r2SCAN ΔSCF on r2SCAN+rVV10 geometries run on clean anatase TiO2(101), surface Ti atom (bonded to 5 O, and to O of the adsorbate; 0.5 Å below the adsorbate-free surface's top heavy atom) beside the adsorbed product of the step MoO2Cl* → MoO2* + Cl* (earlier: MoO2Cl2 dissociates at its bond to Cl), surface concentration Γ = 0.86 nm⁻² (remark: its lab check passed, but had no case like this; the product may have lower forms; less sure for a transition metal in a compound) finished: ΔBE(Ti 2p3/2) vs. the substrate peak = -0.07 eV, initial-state part of BE(Ti 2p3/2) − BE(substrate Ti 2p3/2) = -0.19 eV, Ti 2p3/2 final-state shift vs. the substrate line = 0.12 eV
RPBE ΔSCF on r2SCAN+rVV10 geometries run on clean (001) face of TiSi2 in the C54 structure, surface Ti atom (bonded to 8 Si, and to C of the adsorbate; level with the adsorbate-free surface's top heavy atom) beside reacted SiMe3Cl (split into C3H9Si (on Si and Ti) and Cl (on Ti)), surface concentration Γ = 0.64 nm⁻² (remark: its lab check passed, but had no case like this; the thin slab distorts; the surface is metastable, as it has a lower form; other products may be lower) finished: ΔBE(Ti 2p3/2) vs. the substrate peak = 0.53 eV
PBEsol ΔSCF on r2SCAN+rVV10 geometries run on bare TiN(100), surface Ti atom (bonded to 5 N, and to C of the adsorbate; level with the adsorbate-free surface's top heavy atom) beside reacted hexafluorobutadiene (split into C4F5 (on Ti) and F (on Ti)), coverage 0.86 per nm² (remark: its lab check passed, but had no case like this; other products may be lower) finished: ΔBE(Ti 2p3/2) vs. the substrate peak = 0.12 eV
PBEsol ΔSCF on r2SCAN+rVV10 geometries run on pristine MgO (100) facet, Ti atom (bonded to 4 N, and to O of the surface) of intact adsorbed Ti(NMe2)4, surface concentration Γ = 0.71 nm⁻² (remark: not checked against measurements; less sure for a transition metal in a compound) finished: core-level Ti 2p3/2 binding-energy shift (relative to Ti bonded to 4 N in gaseous Ti(NMe2)4) = 0.08 eV
PBEsol ΔSCF on r2SCAN+rVV10 geometries run on 0.5 ML O(3-fold hollow)/Mo(110)-(2×1), Ti atom (bonded to 4 Cl, and to 2 O of the surface) of intact adsorbed TiCl4, surface concentration Γ = 0.89 nm⁻² (remark: not checked against measurements; partly dissociated, with a bond stretched by over 18%; at best metastable, as a reacted form is lower; less sure for a transition metal in a compound) finished: XPS chemical shift of Ti 2p3/2 vs. Ti bonded to 4 Cl in TiCl4(g) (adsorbate-free surface work function added) = -3.73 eV